{"formula": "Mo1 N1", "sg": "Pnma", "case": "He at a vacancy trap on the N sublattice", "xc": "PBEsol on rescaled r2SCAN geometries", "remark": "not checked against measurements", "log10 of the vacancy-to-host-atom ratio at which half of the helium is trapped at 100 °C": -19.0, "log10 of the vacancy-to-host-atom ratio at which half of the helium is trapped at 400 °C": -11.0, "log10 of the vacancy-to-host-atom ratio at which half of the helium is trapped at 800 °C": -7.3}
{"formula": "[Co(C3H4N2)2(OH)(H2O)2]+ in aqueous media", "case": "trigonal bipyramidal, quartet, ligand bound by 2 ring N, protonated at ring N ×2; ligand, in any protonation state: imidazole", "xc": "B3LYP-D4/C-PCM with no outer waters", "internuclear distance between the most positively charged H and the O bonded to it [Å]": 0.971, "E_ZPE [kJ mol⁻¹]": 544.8, "CN_Co": 5}
{"formula": "amorphous In-Ga oxide (In:Ga = 2:1)", "case": "O atom (neighbours Ga at 1.79 Å (which has 4 O), In at 2.04 Å (5 O), In at 2.27 Å (4 O); 3.27 Å from the defect) at an O vacancy (charge 0; the missing O was bonded to 2 In and 1 Ga; nearest metals In at 1.7 Å, In at 1.9 Å, Ga at 2.0 Å, In at 3.6 Å and In at 3.8 Å), 1 eV broadening, energy scale calibrated to ZnO's measured peak", "xc": "LAK with a full core hole on r2SCAN geometries", "remark": "such values missed their lab check; a learned potential made the glass", "rising-edge energy at 0.25 Mb in the O K-edge absorption spectrum [eV]": 531.58, "center of gravity of the O K-edge absorption from 528 to 548 eV [eV]": 538.53, "E_peak (O K-edge XAS, peak 1 of 3) [eV]": 533.7, "O K-edge photoabsorption peak location (no. 2 of 3) [eV]": 535.5, "photon energy at the 3rd of 3 O K-edge absorption maxima [eV]": 544.4}
{"formula": "non-polar orthorhombic (Pbcn) Hf0.5Zr0.5O2 with Se on 1.56% of the anion sites", "case": "stress-free, one quasi-random Hf16Zr16O63Se cell", "xc": "PBEsol", "remark": "not checked against measurements", "energy relative to the polar o-phase (Pca2_1) [meV per formula unit]": 61.1}
{"formula": "HfF4(100) plus one HfF4 unit", "case": "ligand transfer F* + SiHCl(CH3)2 → Cl* + SiHF(CH3)2, which hands Cl to the added Hf atom (originally bonded to 6 F), 1.52 nm² cell", "xc": "RPBE//r2SCAN+rVV10", "remark": "not checked against measurements", "ΔE of the deepest bound state found vs. the separated reactants [eV]": 0.31, "reaction energy from the deepest bound state found to the separated products [eV]": -0.31}
{"formula": "amorphous InZnO_x (In/Zn = 1/5)", "case": "Zn atom (bonded to 4 O at 1.98 to 2.02 Å) (the lower in coupling of 2 such), defect-free, quenched sample 5", "xc": "LAK on r2SCAN geometries", "remark": "such values missed their lab check; a learned potential made the glass", "zinc-67 quadrupolar coupling C_Q [MHz]": -13.6}
{"formula": "cubic diamond (C)", "case": "O_C-S_C complex, charge +1, spin 1/2, about Cs symmetry, nucleus: C with 4 C at 1.54 to 1.55 Å, 2.51 Å from the atom with the most spin, mean of 2 alike", "xc": "r2SCAN on HSE06 geometries", "spin-up minus spin-down electron count in the atom's Voronoi cell [electrons]": 0.011}
{"formula": "amorphous In-Zn oxide (In:Zn = 1:2)", "case": "O atom (neighbours Zn at 1.99 Å (which has 4 O), Zn at 2.09 Å (4 O), In at 2.10 Å (5 O), In at 2.25 Å (6 O); 1.68 Å from the defect) at an O vacancy (charge +2; the missing O was bonded to 2 In and 2 Zn; nearest metals Zn at 1.9 Å, In at 1.9 Å, Zn at 2.0 Å, In at 2.5 Å and Zn at 3.0 Å)", "xc": "r2SCAN with half a core hole", "remark": "such values missed their lab check; a learned potential made the glass", "chemical shift of the O K absorption edge onset vs. the same atom with the defect absent [eV]": -0.73, "centre-of-gravity shift of the O K-edge absorption spectrum with respect to the same atom in the defect-free cell [eV]": -0.31}
{"formula": "a-In–Ga–Zn–O with cation ratio In:Ga:Zn = 1:3:6", "case": "O atom (bonded to 2 Ga and 1 Zn; 1.85 Å from the defect) at an O vacancy (charge +2; the missing O was bonded to 2 Ga and 1 Zn; nearest metals Ga at 1.6 Å, Ga at 2.0 Å, Zn at 2.4 Å, Ga at 3.3 Å and Zn at 3.3 Å)", "xc": "r2SCAN", "remark": "not checked against measurements; a learned potential made the glass; includes a lasting rearrangement of the glass; without the cell's charged background, about 0.2 eV higher per unit of positive charge; with the core hole its sign may differ", "ΔEB(O 1s, initial state) with respect to the pristine-film O average [eV]": 0.58, "initial-state ΔBE(O 1s) vs. the same atom without the defect [eV]": 0.20}
{"formula": "intermediate in the aqueous cleavage of the Si-O bond of Si(OH)3-OGe(OH)3 (a cluster model of SiGe's oxide) by two HF", "case": "3 further explicit waters, etchant at 1 mol/L, its parts already together, associative path; at this point: adduct", "xc": "B3LYP-D4/C-PCM", "Si–O_LG distance (LG: leaving group) [Å]": 1.809, "length of the new Si-F bond [Å]": 1.721, "angle between the newly bound group and the leaving group at the reaction center [deg]": 178}
{"formula": "gas-phase formation of Rh(CH3CH2O)(CO)2 and CH3CHCH2 from Rh(CH2CHCH2)(CO)2 and CH3CH2OH by protonolysis", "xc": "ωB97M-V//ωB97X-D3(BJ)", "remark": "this method missed its lab check on activation energies; the saddle lies below the separated products", "Δ‡H at 298 K (singlet PES, referenced to separated reactants) [kJ mol⁻¹]": 58.6}
{"formula": "a-In–Ga–Zn–O with cation ratio In:Ga:Zn = 2:3:1", "case": "O atom (bonded to 3 In; 2.85 Å from the defect) at interstitial H (charge -1; as a hydroxyl; nearest metals Ga at 2.5 Å, In at 2.7 Å, In at 2.8 Å, In at 3.0 Å and Ga at 3.0 Å)", "xc": "HSE06 on r2SCAN geometries", "remark": "such values missed their lab check; a learned potential made the glass; it may ionize in a larger cell; metals trap two of the electrons, and in HSE06 such forms are almost never as stable as charge +1", "C_Q(¹⁷O) [MHz]": 4.58}
{"formula": "(100)-oriented AgCl surface", "case": "reaction Ag(OCH3)* → Ag vacancy + Ag(OCH3)(g) at a top Ag atom (originally bonded to 4 Cl), 1.81 nm² cell", "xc": "RPBE//r2SCAN+rVV10", "remark": "not checked against measurements; the whole slab distorted, so it may not be the real surface", "desorption energy (E_des) of the etch product [eV]": 1.21}
{"formula": "Mo in place of Co at the Σ = 5 (310) symmetric tilt grain boundary (tilt axis [001]) in fluorite CoSi2", "case": "substituting for Co 1.4 Å from the boundary plane, one solute atom per 0.89 nm²", "xc": "r2SCAN", "remark": "not checked against measurements; a lower, rearranged form isn't counted", "segregation energy from its most stable form, off the lattice sites beside an empty Co site, in bulk CoSi2 (negative if bound) [eV]": -1.24}
{"formula": "Si(CH3)(OH)2–OSiH3 + H3O⁺(aq) (Si–O acid hydrolysis, low-k OSG cluster model)", "case": "1 further explicit water, etchant at 1 mol/L, associative path", "xc": "ωB97M-V/SMD//B3LYP-D4", "remark": "this method missed its lab check; with so few waters the barrier may be far off", "Δ‡G at 25 °C (greatest increase from the reactants or any preceding local minimum) [kJ mol⁻¹]": 77.6, "log10 of the pseudo-first-order Eyring rate constant per bond in s⁻¹ at 25 °C and 1 mol/L etchant": -0.8, "per-bond log_10(k_TST/L mol⁻¹ s⁻¹) at 25 °C in the dilute limit": -0.8}
{"formula": "K1 O3 Ta1", "sg": "Pm-3m", "case": "cubic perovskite structure, in tension along [110], other stresses relaxed", "xc": "PBEsol", "remark": "the same calculation in r2SCAN missed its lab check; in r2SCAN an instability sets in before the peak", "ideal strength in tension (first peak of the true stress vs. strain curve) [GPa]": 59.0}